Simulation summary

Calculations on the etch step (*O)2SiF2 + PF3(g) → (*O)SiF3 + *OPF2 (PF3 breaking the Si-O back bond; once the site has reacted with 1 HF) on α-cristobalite SiO2(101) with 4.9 single silanols per nm² (1.63 nm² cell) with RPBE//r²SCAN+rVV10 (remark: r2SCAN+rVV10 missed its lab check on barriers) yield a barrier height ΔE‡ above the adsorbed pre-reaction complex of 2.41 eV, a transition state energy ETS referenced to the free reactants of 2.54 eV, an energy barrier for the reverse reaction of 1.14 eV and an overall activation energy (maximum energy increase from any state to any subsequent state) of 2.54 eV.

Calculations on the etch step (*Si)SiCl3 + H2O(g) → *SiH + SiCl3(OH)(g) (H2O breaking the last Si-Si back bond) on Si(111) with a monolayer of H (one on each outermost Si atom) (1.15 nm² supercell) with HSE06-D3(BJ)//r²SCAN+rVV10 with a CCSD(T) cluster correction (remark: r2SCAN+rVV10 missed its lab check on barriers) yield a barrier height ΔE‡ above the adsorbed pre-reaction complex of 2.03 eV, a transition state energy ETS referenced to the free reactants of 1.87 eV, a reverse activation barrier with respect to the adsorbed final state of 2.74 eV and an overall energy barrier (largest increase from any state to a subsequent one, including desorption) of 2.03 eV.